DFT results

According to r2SCAN-D4//ωB97X-D3(BJ), the gas-phase ion-pair formation e⁻ + SiMe3(tBu) → SiMe2(tBu)⁺ + CH3⁻ + e⁻ (remark: not checked against measurements) has a thermochemical onset at 0 K of 9.87 eV.
At the ωB97M-V//ωB97X-D3(BJ) level, the gas-phase dissociative electron attachment e⁻ + RuMeF3 → RuMeF2 + F⁻ (remark: not checked against measurements; a ground state's spin is unsure) shows a thermochemical onset at 0 K of -0.09 eV.
According to CCSD(T)//ωB97X-D3(BJ), the gas-phase dissociative ionization e⁻ + AsH(NMe2) → AsH + NMe2⁺ + 2 e⁻ (remark: not checked against measurements; a ground state's spin is unsure; the ion is taken intact, though it has a lower isomer) has a thermochemical onset at 0 K of 11.27 eV.
At the ωB97M-V//ωB97X-D3(BJ) level, the gas-phase ion-pair formation e⁻ + HfCpMe3 → HfMe3⁺ + Cp⁻ + e⁻ (remark: not checked against measurements) shows a thermochemical onset at 0 K of 9.20 eV.
At the CCSD(T)//ωB97X-D3(BJ) level, the polar dissociation of an isolated COBr molecule to CBr⁺ and O⁻ by electron impact (remark: not checked against measurements) shows a thermochemical onset at 0 K of 14.75 eV.
At the ωB97M-V//ωB97X-D3(BJ) level, the electron-induced cleavage of a free MoH(CO)2 molecule into neutral MoH(CO), the CO⁺ fragment ion and 2 outgoing electrons (remark: not checked against measurements) shows a thermochemical onset at 0 K of 15.73 eV.
According to PBE0-D3(BJ)//ωB97X-D3(BJ), the polar dissociation of an isolated TaOCl molecule to TaCl⁺ and O⁻ by electron impact (remark: not checked against measurements; a ground state's spin is unsure; lacks the spin-orbit correction) has a thermochemical onset at 0 K of 13.77 eV.
At the CCSD(T)//ωB97X-D3(BJ) level, F⁺ fragment ion production via e⁻ + CHFBr2 → CHBr2 + F⁺ + 2e⁻ in the gas phase shows a thermochemical onset at 0 K of 21.89 eV.
According to r2SCAN-D4//ωB97X-D3(BJ), dissociative ionization of gaseous Al(SH)2 to Al(SH)⁺ + SH + 2e⁻ by electron impact (remark: not checked against measurements) has a thermochemical onset at 0 K of 10.89 eV.
According to ωB97M-V//ωB97X-D3(BJ), O⁺ fragment ion production via e⁻ + ClCO → CCl + O⁺ + 2e⁻ in the gas phase (remark: not checked against measurements; unsure, as CCSD(T) disagrees) has a thermochemical onset at 0 K of 21.02 eV.
At the CCSD(T)//ωB97X-D3(BJ) level, dissociative ionization of gaseous SnO(OH) to SnO⁺ + OH + 2e⁻ by electron impact (remark: not checked against measurements) shows a thermochemical onset at 0 K of 11.53 eV.
According to B2GP-PLYP-D3(BJ)//ωB97X-D3(BJ), the gas-phase ion-pair formation e⁻ + nPrOH → CH3CH2CH2O⁺ (rearranged) + H⁻ + e⁻ (parent molecule: 1-propanol) (remark: not checked against measurements) has a thermochemical onset at 0 K of 9.92 eV.
According to ωB97M-V//ωB97X-D3(BJ), the polar dissociation of an isolated ReO3F molecule to ReO2F⁺ and O⁻ by electron impact (remark: not checked against measurements) has a thermochemical onset at 0 K of 14.48 eV.
At the CCSD(T)//ωB97X-D3(BJ) level, the Cl⁻ + Ga(GeH3)Cl⁺ (rearranged) ion-pair channel of gas-phase Ga(GeH3)Cl2 under electron impact (remark: not checked against measurements) shows a thermochemical onset at 0 K of 7.06 eV.
At the r2SCAN-D4//ωB97X-D3(BJ) level, the gas-phase dissociative electron attachment e⁻ + CH3CHFCH3 → CH3CHFCH2⁻ (as loosely held pieces) + H (parent molecule: 2-fluoropropane) (remark: not checked against measurements) shows a thermochemical onset at 0 K of 2.61 eV.
At the PBE0-D3(BJ)//ωB97X-D3(BJ) level, the gas-phase dissociative ionization e⁻ + ZnMe(NSi2H6) → Zn(NSi2H6) + CH3⁺ + 2 e⁻ (remark: not checked against measurements) shows a thermochemical onset at 0 K of 13.15 eV.
According to r2SCAN-D4//ωB97X-D3(BJ), the gas-phase ion-pair formation e⁻ + MoCp(CO)(NO) → MoCp(CO)⁺ + NO⁻ + e⁻ (remark: not checked against measurements) has a thermochemical onset at 0 K of 9.88 eV.
At the CCSD(T)//ωB97X-D3(BJ) level, the gas-phase dissociative ionization e⁻ + GeF2I2 → GeFI2 + F⁺ + 2 e⁻ (remark: not checked against measurements) shows a thermochemical onset at 0 K of 22.38 eV.
At the r2SCAN-D4//ωB97X-D3(BJ) level, the dissociative attachment of a free electron to InO(OH) (gas phase, products In(OH)⁻ and O) (remark: not checked against measurements) shows a thermochemical onset at 0 K of 2.33 eV.
At the B2GP-PLYP-D3(BJ)//ωB97X-D3(BJ) level, the dissociation of an isolated TaHCl4 molecule into TaHCl3 and Cl⁻ upon capture of a free electron (remark: not checked against measurements) shows a thermochemical onset at 0 K of 0.54 eV.
According to B2GP-PLYP-D3(BJ)//ωB97X-D3(BJ), the gas-phase dissociative electron attachment e⁻ + SnCl3(OMe) → SnCl3⁻ + OCH3 (remark: not checked against measurements) has a thermochemical onset at 0 K of -1.06 eV.
At the r2SCAN-D4//ωB97X-D3(BJ) level, the polar dissociation of an isolated IrBr(CO)2 molecule to Ir(CO)2⁺ and Br⁻ by electron impact (remark: not checked against measurements; a ground state's spin is unsure) shows a thermochemical onset at 0 K of 8.85 eV.
At the r2SCAN-D4//ωB97X-D3(BJ) level, the gas-phase dissociative ionization e⁻ + OiPr → MeCHO⁺ + CH3 + 2 e⁻ (parent molecule: isopropoxyl radical) (remark: not checked against measurements) shows a thermochemical onset at 0 K of 10.13 eV.
According to ωB97M-V//ωB97X-D3(BJ), the gas-phase dissociative ionization e⁻ + IrCp(CO)(NMe3) → IrCp(CO)⁺ + NMe3 + 2 e⁻ (remark: not checked against measurements) has a thermochemical onset at 0 K of 8.62 eV.